Simulation summary

Q: What does DFT-PBE give for Al₄As₂GaIn₃P₆ [Cm]?
A: The mh* (harmonic average over directions) is 0.230 m₀ and the enthalpy of mixing ΔH_mix from the Amm2 end members Ga₂Al₂P₃As and In₂Al₂P₃As is 7.809 meV/atom.

Task: estimate the DFT-r2SCAN result for a neutral sulfur vacancy (VS) (site 3 of 5) in a sheet of MoS₅SeW₂ (27-atom cell) (remark: doubtful).
Answer: valence band maximum below the vacuum level 5.79 eV

Q: What does DFT (LDA) give for AsCdP [I2₁2₁2₁]?
A: The mean atomic volume is 22.6 A^3/atom.

Q: What does DFT-PBEsol give for gallium on the silicon site (GaSi) (site 1 of 7) in Ge₅Si₇ [Cm] (14.3% Ga)?
A: The unit-cell parameter a is 20.50 Å, the b-axis length is 3.905 Å, the c lattice constant is 6.815 Å, the average bond length at the dopant site (4 nearest neighbors) is 2.445 Å and the relative variation of the volume per atom is 1.242 %.

Task: estimate the PBE+D3(BJ) result for Bi₃SbTe₆ [Cm].
Answer: mean atomic volume 33.1 A^3/atom

Q: What does DFT-r2SCAN give for AsGa₄NP₂ [Pm] (remark: doubtful: it includes the strain energy of another functional's geometry)?
A: The enthalpy of mixing ΔH_mix from the Pmm2 end members Ga₄P₃As and Ga₄N₃As is 76.62 meV/atom.

Task: estimate the DFT (LDA) result for the (010) facet of CsK₄ [C2/m] (7.4 Å film).
Answer: surface energy σ 0.12 J m⁻²

Task: estimate the vdW-DF-cx result for a free-standing 2D crystal of STeW (remark: doubtful).
Answer: EA 3.24 eV

Task: estimate the DFT-PBE result for antiperovskite Cu₃NPd.
Answer: unit-cell parameter a 3.889 Å, calculated density 8.782 g/cm^3, average nearest-neighbor distance 2.106 Å and average distance between Cu and its 2 nearest neighbours 1.944 Å

Task: estimate the vdW-DF-cx result for Ru2Ir [C2/m].
Answer: theoretical E_gap 0.00 eV

Task: estimate the DFT-PBE result for P substituting for C in Ti2C [C2/m] (1 in 12).
Answer: unit-cell parameter a 5.399 Å, b-axis length 3.115 Å, c lattice constant 5.155 Å, average bond length at the dopant site (6 nearest neighbors) 2.326 Å and relative variation of the volume per atom 2.234 %

Task: estimate the GFN1-xTB (tight binding) result for Al₄As₃P [P-43m].
Answer: bulk elastic modulus 69 GPa

Task: estimate the SCAN result for a free-standing 2D crystal of AlNbTe₄ [P2/m] (2 layers).
Answer: work function 5.07 eV

Q: What does DFT-PBE give for the (110) facet of alpha-molybdenum monoboride (4.4 Å film)?
A: The work function is 4.72 eV.

Q: What does DFT-PBE give for the (001) facet of In₂PtSr [Cmcm] (8.0 Å film)?
A: The work function is 3.64 eV.

Q: What does HSE03 give for BaSrTi2O6 [Amm2]?
A: The theoretical largest gap near EF is 2.971 eV and the theoretical HOMO-LUMO gap is 2.971 eV.
When Ba0.5Sr0.5TiO3 (alloy, Pm-3m) is measured, the optical gap is 3.96 eV (film).

Q: What does DFT-PBE give for the (10-10) surface of δ-AuSn [P63/mmc] (7.6 Å film)?
A: The surface energy σ is 0.53 J m⁻².

Q: What does DFT-PBE give for the (11-20) facet of C₂Ge₂Si₃Sn [P3m1] (7.3 Å film)?
A: The EA is 4.21 eV.

Q: What does DFT (LDA) give for neutral antisite zinc on the aluminum sublattice (ZnAl) in AlZn [R-3m] (50-atom cell) (remark: doubtful: the k-mesh, or the interpolation on it, may be too coarse)?
A: The electronic DOS in a window of about ±0.4 eV centered on the Fermi energy is 0.307 states/eV per atom.

Q: What does r2SCANh give for Ba2SrTi3O9 [P3m1]?
A: The theoretical E_gap is 3.55 eV.

Q: What does DFT-PBE give for the (100) surface of CoCuAl2 [Pmn21] (8.3 Å film)?
A: The work function is 4.57 eV.

Task: estimate the DFT-r2SCAN result for Hf4CN2 [I4/mmm].
Answer: electronic DOS in a window of about ±0.4 eV centered on the Fermi energy 0.406 states/eV per atom

Q: What does DFT-r2SCAN give for S substituting for N (next to 3 Mg and 1 Sn) in MgSnN2 [R3m] (1 in 14)?
A: The unit-cell parameter a is 3.466 Å, the c lattice constant is 16.89 Å, the average bond length at the dopant site (4 nearest neighbors) is 2.420 Å and the relative variation of the volume per atom is 4.236 %.

Q: What does HSE06@PBE give for the (110) facet of rock-salt lead telluride (9.3 Å film)?
A: The theoretical E_gap is 1.41 eV.
Experiment gives bulk PbTe (rock-salt, Fm-3m) a band gap of 0.3 eV.